Computed values

With HSE, we obtain for monoclinic NiVO$_{4}$(001) surface in C2/m (12.0 Å slab) (remark: doubtful) an electron affinity χ of 6.78 eV.

Calculations on the (110) surface of SrScCuSSe2 in Cmcm (7.5 Å film) with r²SCAN yield an electron affinity χ of 3.26 eV.

With HSE12s, we obtain for a sheet of SnPt3S8 in P2/m (3 layers) an electron affinity χ of 4.59 eV.

Calculations on monoclinic BaLaCuS$_{3}$(010) surface in P2$_{1}$/m (6.1 Å slab) with r²SCAN yield an electron affinity χ of 2.69 eV.

With HISS+SOC, we obtain for trigonal PbVAsO$_{6}$(11$\bar{2}$0) surface in P312 (10.0 Å slab) an electron affinity χ of 4.76 eV.

With HSE, we obtain for orthorhombic Cs$_{2}$CaClI$_{3}$(010) surface in Immm (12.1 Å slab) an electron affinity χ of 1.44 eV.

With HSEsol, we obtain for monoclinic Al$_{5}$As$_{3}$Sb$_{2}$(010) surface in Cm (8.3 Å slab) an electron affinity χ of 4.06 eV.

With HSEsol, we obtain for trigonal MgCd$_{2}$Se$_{3}$(10$\bar{1}$0) surface in P$\bar{3}$m1 (3.4 Å slab) an electron affinity χ of 4.28 eV.

Calculations on monoclinic KHgS(001) surface in C2/m (14.2 Å slab) with r2SCAN+rVV10 yield an electron affinity χ of 1.90 eV.

Calculations on monoclinic In$_{2}$Al$_{3}$As$_{5}$(010) surface in Cm (6.2 Å slab) with HISS yield an electron affinity χ of 4.61 eV.

Calculations on a sheet of Sn4PtS10 in C2/m (1 layer) with HSE06+D3(BJ) yield an electron affinity χ of 4.61 eV.

With HSE, we obtain for cubic double perovskite Cs$_{2}$KInCl$_{6}$(110) surface (15.4 Å slab) an electron affinity χ of 2.65 eV.

Calculations on the (100) facet of SrRbCl2Br in P4/mbm (t_film = 7.6 Å) with GGA-PBEsol yield an electron affinity χ of 2.08 eV.

With GGA-PBEsol, we obtain for trigonal Li$_{3}$AcBi$_{2}$(11$\bar{2}$0) surface in P$\bar{3}$m1 (4.8 Å slab) an electron affinity χ of 2.96 eV.

With MS1, we obtain for tetragonal ZrNbO$_{4}$(110) surface in I4$_{1}$md (9.6 Å slab) an electron affinity χ of 3.64 eV.

Calculations on the (110) surface of RbSnCl2I in P-1 (9.2 Å film) with GGA-PBEsol yield an electron affinity χ of 3.04 eV.